Calculated properties

Formula & Space group & System & Method & Remark & Result \\
\hline
NH$_{2}$,H-passivated GaN(10$\bar{1}$0) (1 NH$_{2}$ per outermost Ga, 1 H per outermost N) & - & recoil ejection of NH2 from the surface, kick along the outward normal to the group NH2 as a whole, which has 1 N-Ga bond to the surface and whose N lies 0.73 Å below the highest atom, 0.99 nm² cell at 0 K & r2SCAN molecular dynamics & not checked against measurements; the threshold for a recoil of one of its atoms alone could be quite different & threshold recoil energy 4.07 eV; recoil threshold in units of the frozen-atom removal energy 1.05 \\
hydroxylated monoclinic HfO$_{2}$($\bar{1}$11) surface (2.3 terminal OH/nm², 2.3 bridging OH/nm²) & - & N atom (in C12H30HfN3; bonded to 2 C and Hf, and to Hf of the surface; one of 2 alike) of the adsorbed product of the step O-H* + Hf(NEt2)4 → O-Hf(NEt2)3* + HNEt2, coverage 0.76 per nm² & r2SCAN ΔSCF on r2SCAN+rVV10 geometries & not checked against measurements; the product may have lower forms & N 1s CLS referenced to N bonded to 2 C and Hf in free Hf(NEt2)4 molecule 0.32 eV \\
•Si≡C3 defect near the interface of SiO$_{2}$ on polar-face 4H-SiC in model 3 & - & 0.6 Å into the 4H-SiC from interface 1, the Si face, (0001), of 4H-SiC against SiO2, total charge 0, reaction: Si• + H2 → Si-H + H & HISS & one path at one site in one model; the same calculation in HSE06 missed its lab check & reaction energy referenced to isolated reactants, with the products fully separated 0.59 eV \\
F on O's site in amorphous In-Ga-Zn oxide (In:Ga:Zn = 4:2:3) & - & at an O site originally bonded to Ga at 1.85 Å, In at 2.09 Å, In at 2.14 Å & HISS & a learned potential made the glass; not checked against measurements; one site in one model & Fermi level, counted upwards from the conduction band minimum, at which the ion takes two electrons and parts into a neutral O vacancy and a distant ion (charge +1) 0.54 eV \\
zinc blende gallium antimonide & - & rhodium substitutional on gallium (Rh$_{\mathrm{Ga}}$) & r2SCAN+rVV10 with HSE06 band edges & a lower state may be missing & highest stable charge state 0.00 e \\
fluorinated anatase TiO2(101), with 10.3 F per nm² & - & reaction Ti* + 4 F* + 4 SiI4(g) → Ti vacancy + TiI4(g) + 4 SiFI3(g) at a top Ti atom (originally bonded to 4 O and 2 F), 1.16 nm² cell & HSE06-D3(BJ)//r2SCAN+rVV10 & r2SCAN+rVV10 missed its lab check on which materials etch & overall reaction energy per atom removed 2.91 eV \\
a-InGaZnO (In:Ga:Zn = 2:3:1) & - & O atom (bonded to 2 In, 1 Ga and 1 Zn; 3.36 Å from the defect) at interstitial H (charge -1; as a hydroxyl; nearest metals In at 2.6 Å, Ga at 2.6 Å, In at 2.7 Å, Ga at 2.8 Å and In at 2.8 Å) & HSE06 on r2SCAN geometries & such values missed their lab check; a learned potential made the glass; metals trap two of the electrons, and in HSE06 such forms are almost never as stable as charge +1; includes a lasting rearrangement of the glass & oxygen-17 quadrupolar coupling C_Q -4.99 MHz \\
bare Ir(111) surface & - & band of the symmetric Pt-C stretch of CH3 bonded to Pt (one mode per cell) at the reacting site after the step Pt(MeCp)Me3 → Pt(MeCp)Me2* + Me*, 1.0 nm² cell & r2SCAN+rVV10 & other bonds also changed, which the equation doesn't show; the product may have lower forms & mean internuclear distance r of the bonds taking part in the stretch 2.087 Å; Cartesian IFC between the bonded atoms in the bond direction 8.3 eV/Å² \\
diffusion of the interstitial C along the (103)[010] symmetric tilt grain boundary in C11b WSi2 & - & - & PBEsol & not checked against measurements & segregation energy relative to the same defect in bulk WSi$_{2}$ (negative = favourable) -2.63 eV \\
Ta$_{4}$N$_{5}$ & I4/m & potassium interstitial (K$_{\mathrm{i}}$) & r2SCAN & not checked against measurements & dissolution energy of K, referenced to bulk K 4.19 eV \\
second transition structure along the aqueous pathway for H$_{3}$O⁺-assisted In–O scission by HF in In$_{2}$O$_{3}$ modeled as an In(OH)F(H$_{2}$O)-OIn(OH)$_{2}$(H$_{2}$O) cluster & - & 3 further explicit waters, etchant at 1 mol/L, its parts already together, a path on which the metal first binds the new group; at this point: In-O forms and In-O breaks & B3LYP-D4/C-PCM & a structure keeps a stray imaginary mode & d(In–O) for the bond to the leaving group 2.883 Å; imaginary frequency (absolute value) 77 cm⁻¹; indium–oxygen separation along the forming bond 2.296 Å; ∠(forming bond, bond to LG) 57 deg \\
gas-phase dissociation LaPhCl2⁺ (rearranged) → LaCl2 + Ph⁺ & - & - & ωB97M-V//ωB97X-D3(BJ) & not checked against measurements & D(0 K) 4.08 eV \\